r²SCAN predicts that an O atom (bonded to 1 In, 1 Ga and 1 Zn; 2.89 Å from the defect) at interstitial H (charge -1; as H on metal; nearest metals Zn at 1.8 Å, In at 2.0 Å, Ga at 2.8 Å, Ga at 3.1 Å and In at 3.2 Å) in non-crystalline InGaZnO₄ (remark: not checked against measurements; a learned potential made the glass; usually not the lowest form at this charge; without the cell's charged background, about 0.2 eV higher per unit of positive charge; with the core hole its sign may differ) has an initial-state contribution to the O 1s binding energy shift from the average over O atoms in the defect-free film of 0.02 eV and an initial-state contribution to the O 1s binding energy shift, referenced to the same atom with no defect present of 0.17 eV. r²SCAN gives an O atom (bonded to 1 Ga and 2 Zn; 3.65 Å from the defect) at interstitial H (charge -1; as a hydroxyl; nearest metals Ga at 2.4 Å, In at 2.7 Å, In at 2.8 Å, Zn at 3.0 Å and In at 3.0 Å) in amorphous 1:1:2 indium-gallium-zinc oxide (remark: not checked against measurements; a learned potential made the glass; it may ionize in a larger cell; metals trap two of the electrons, and in HSE06 such forms are almost never as stable as charge +1; includes a lasting rearrangement of the glass; without the cell's charged background, about 0.2 eV higher per unit of positive charge; with the core hole its sign may differ) an initial-state contribution to the O 1s binding energy shift from the average over O atoms in the defect-free film of 0.03 eV and an initial-state contribution to the O 1s binding energy shift, referenced to the same atom with no defect present of 0.15 eV. r²SCAN predicts that an O atom (bonded to 3 In; 2.50 Å from the defect) at an O vacancy holding one H (charge -1; as H on metal; the missing O was bonded to 1 In, 1 Ga and 1 Zn; nearest metals Ga at 1.4 Å, In at 1.8 Å, Zn at 2.2 Å, In at 3.2 Å and Zn at 3.3 Å) in amorphous 4:2:3 indium-gallium-zinc oxide (remark: not checked against measurements; a learned potential made the glass; it may ionize in a larger cell; metals trap two of the electrons, and in HSE06 such forms are almost never as stable as charge +1; without the cell's charged background, about 0.2 eV higher per unit of positive charge; with the core hole its sign may differ) has an initial-state contribution to the O 1s binding energy shift from the average over O atoms in the defect-free film of -0.10 eV and an initial-state contribution to the O 1s binding energy shift, referenced to the same atom with no defect present of -0.05 eV. r²SCAN predicts that an O atom (bonded to 1 In and 2 Ga; 2.90 Å from the defect) at interstitial H (charge +1; as a hydroxyl; nearest metals Ga at 2.3 Å, Zn at 2.4 Å, Ga at 2.5 Å, Zn at 2.7 Å and Ga at 2.9 Å) in amorphous 1:2:1 indium-gallium-zinc oxide (remark: not checked against measurements; a learned potential made the glass; without the cell's charged background, about 0.2 eV higher per unit of positive charge; with the core hole its sign may differ) has an initial-state contribution to the O 1s binding energy shift from the average over O atoms in the defect-free film of -0.01 eV and an initial-state contribution to the O 1s binding energy shift, referenced to the same atom with no defect present of -0.28 eV. PBEsol on HSE06 geometries predicts that the model's only O atom bonded to one Al and one Ga in the amorphous InGa3Zn2O8 in a stack of a-Al₂O₃ on a-InGa₃Zn₂O₈ (remark: atoms' shifts narrowly missed their lab check; one small model of the interface) has an initial-state O 1s binding energy minus the mean value inside amorphous InGa₃Zn₂O₈ of -1.07 eV. r²SCAN gives an O atom (bonded to 1 In, 1 Ga and 1 Zn; 3.07 Å from the defect) at an O vacancy (charge +2; the missing O was bonded to 2 In, 1 Ga and 1 Zn; nearest metals In at 2.1 Å, Zn at 2.4 Å, Ga at 2.4 Å, In at 2.7 Å and In at 3.5 Å) in amorphous In-Ga-Zn oxide (In:Ga:Zn = 2:1:1) (remark: not checked against measurements; a learned potential made the glass; the structure isn't a minimum in HSE06; without the cell's charged background, about 0.2 eV higher per unit of positive charge; with the core hole its sign may differ) an initial-state contribution to the O 1s binding energy shift from the average over O atoms in the defect-free film of -0.23 eV and an initial-state contribution to the O 1s binding energy shift, referenced to the same atom with no defect present of 0.30 eV. r²SCAN gives an O atom (bonded to 3 In and 1 Ga; to 2 In and 1 Ga without the defect; 2.75 Å from the defect) at interstitial H (charge -1; as H on metal; nearest metals In at 1.7 Å, Ga at 2.3 Å, In at 3.0 Å, Ga at 3.2 Å and Ga at 3.2 Å) in amorphous indium-gallium oxide (3:1 In:Ga) (remark: not checked against measurements; a learned potential made the glass; the structure isn't a minimum in HSE06; usually not the lowest form at this charge; includes a lasting rearrangement of the glass; without the cell's charged background, about 0.2 eV higher per unit of positive charge; with the core hole its sign may differ) an initial-state contribution to the O 1s binding energy shift from the average over O atoms in the defect-free film of 0.08 eV and an initial-state contribution to the O 1s binding energy shift, referenced to the same atom with no defect present of -0.42 eV. r²SCAN predicts that an O atom (bonded to 3 In; to 3 In and 1 Zn without the defect; 2.25 Å from the defect) at an O vacancy (charge +2; the missing O was bonded to 4 In; nearest metals In at 1.7 Å, In at 2.1 Å, In at 2.3 Å, In at 2.5 Å and Zn at 3.2 Å) in amorphous 5:1:6 indium-gallium-zinc oxide (remark: not checked against measurements; a learned potential made the glass; includes a lasting rearrangement of the glass; without the cell's charged background, about 0.2 eV higher per unit of positive charge; with the core hole its sign may differ) has an initial-state contribution to the O 1s binding energy shift from the average over O atoms in the defect-free film of -0.06 eV and an initial-state contribution to the O 1s binding energy shift, referenced to the same atom with no defect present of 0.42 eV. r²SCAN predicts that an O atom (bonded to 1 In, 1 Ga and 2 Zn; 2.81 Å from the defect) at an O vacancy (charge +2; the missing O was bonded to 1 In and 3 Zn; nearest metals Zn at 2.2 Å, In at 2.4 Å, Zn at 2.8 Å, Ga at 3.0 Å and Zn at 3.0 Å) in amorphous 1:3:6 indium-gallium-zinc oxide (remark: not checked against measurements; a learned potential made the glass; without the cell's charged background, about 0.2 eV higher per unit of positive charge; with the core hole its sign may differ) has an initial-state contribution to the O 1s binding energy shift from the average over O atoms in the defect-free film of 0.04 eV and an initial-state contribution to the O 1s binding energy shift, referenced to the same atom with no defect present of 0.23 eV. r²SCAN predicts that an O atom (bonded to 2 Ga and 1 Zn; 3.82 Å from the defect) at an O vacancy holding one H (charge -1; as H on metal; the missing O was bonded to 1 In and 3 Zn; nearest metals Ga at 1.5 Å, In at 1.8 Å, Zn at 2.5 Å, Zn at 2.6 Å and Zn at 3.3 Å) in amorphous 1:1:4 indium-gallium-zinc oxide (remark: not checked against measurements; a learned potential made the glass; metals trap two of the electrons, and in HSE06 such forms are almost never as stable as charge +1; without the cell's charged background, about 0.2 eV higher per unit of positive charge; with the core hole its sign may differ) has an initial-state contribution to the O 1s binding energy shift from the average over O atoms in the defect-free film of 0.15 eV and an initial-state contribution to the O 1s binding energy shift, referenced to the same atom with no defect present of -0.08 eV. r²SCAN predicts that an O atom (bonded to 1 In, 1 Ga and 1 Zn; 3.83 Å from the defect) at interstitial H (charge +1; as a hydroxyl; nearest metals Zn at 2.4 Å, Zn at 2.5 Å, Ga at 2.6 Å, Zn at 2.7 Å and In at 2.7 Å) in amorphous 1:3:2 indium-gallium-zinc oxide (remark: not checked against measurements; a learned potential made the glass; without the cell's charged background, about 0.2 eV higher per unit of positive charge; with the core hole its sign may differ) has an initial-state contribution to the O 1s binding energy shift from the average over O atoms in the defect-free film of -0.17 eV and an initial-state contribution to the O 1s binding energy shift, referenced to the same atom with no defect present of -0.03 eV. r²SCAN predicts that an O atom (bonded to 2 In and 2 Zn; 3.70 Å from the defect) at interstitial H (charge -1; as a hydroxyl; nearest metals Ga at 2.5 Å, Ga at 2.6 Å, Zn at 2.7 Å, Zn at 2.7 Å and Zn at 3.0 Å) in amorphous 2:1:2 indium-gallium-zinc oxide (remark: not checked against measurements; a learned potential made the glass; it may ionize in a larger cell; metals trap two of the electrons, and in HSE06 such forms are almost never as stable as charge +1; includes a lasting rearrangement of the glass; without the cell's charged background, about 0.2 eV higher per unit of positive charge; with the core hole its sign may differ) has an initial-state contribution to the O 1s binding energy shift from the average over O atoms in the defect-free film of 0.07 eV and an initial-state contribution to the O 1s binding energy shift, referenced to the same atom with no defect present of -0.08 eV. r²SCAN gives an O atom (bonded to 2 In and 1 Zn; to 3 In and 1 Zn without the defect; 2.85 Å from the defect) at an O vacancy holding one H (charge +1; as H on metal; the missing O was bonded to 2 In and 2 Zn; nearest metals In at 1.9 Å, Zn at 1.9 Å, In at 2.4 Å, Zn at 2.4 Å and Zn at 3.7 Å) in amorphous 2:1:3 indium-gallium-zinc oxide (remark: not checked against measurements; a learned potential made the glass; without the cell's charged background, about 0.2 eV higher per unit of positive charge; with the core hole its sign may differ) an initial-state contribution to the O 1s binding energy shift from the average over O atoms in the defect-free film of -0.26 eV and an initial-state contribution to the O 1s binding energy shift, referenced to the same atom with no defect present of -0.09 eV.